Computed values

N12-SX run on HgBaKSb (space group P4₂/mmc, tetragonal) (remark: doubtful) finished: extinction coefficient at 589 nm = 2.427
DD-RSH-CAM run on HP-clinoenstatite magnesium metasilicate finished: onset of strong absorption (10 per μm) = 10.31 eV, reflectance at 589 nm = 4.562 %, refractive index at 589 nm = 1.543, extinction coefficient at 589 nm = 0.000, refractive index at 193 nm = 1.617, extinction coefficient at 193 nm = 0.000; vs expt.: MgSiO3 (enstatite (orthorhombic)): refractive index = 1.65 (at 589 nm, single value)